DFT results

ordered Cd₀.₅Zn₀.₅S (space group R3m), -1.6% uniaxial deformation along [0001] / HSE06@PBE / computed Eg^dir: 2.368 eV
MoNbSi₆Ti (space group P2), (001) in-plane biaxial strain of +2.4% / PET-OMAD-S (machine-learned potential) / strain energy Es: 18.19 meV/atom / avg. in-plane stress (+ = tension): 8.471 GPa